[SevenNet-0 (machine-learned potential)] AuIn2 (R3m): formation energy = -0.11 eV/atom [experimental value: AuIn2 (Fm-3m): formation enthalpy = -18 kcal/mol, or -0.26 eV/atom (298.15 K)]
[SevenNet-l3i5 (machine-learned potential)] ordered NaCl0.2Br0.8 (I4/mmm): formation energy = -1.69 eV/atom